Calculated properties

DD-PBE0 on HSE06 geometries predicts that the Si_Zr defect in monoclinic ZrO₂ (space group P2₁/c, No. 14) (charge +1, spin 1/2, about C1 symmetry, nucleus: Zr with 7 O at 2.04 to 2.30 Å, 3.51 Å from the atom with the most spin) (remark: the isotropic part lacks core polarization) has a Zr-91 spin-dipolar hyperfine constant A_dip (A∥ = A_iso + 2A_dip) of -0.34 MHz.

DD-PBE0 on HSE06 geometries gives the Si_Hf defect in ordered Hf₀.₅Zr₀.₅O₂ (space group Pc, No. 7) (polar orthorhombic phase, Hf and Zr in alternate (001) planes, charge +1, spin 1/2, about C1 symmetry, nucleus: Zr with 7 O at 2.10 to 2.22 Å, 2.14 Å from the atom with the most spin) (remark: the isotropic part lacks core polarization) a Zr-91 spin-dipolar hyperfine constant A_dip (A∥ = A_iso + 2A_dip) of 0.48 MHz.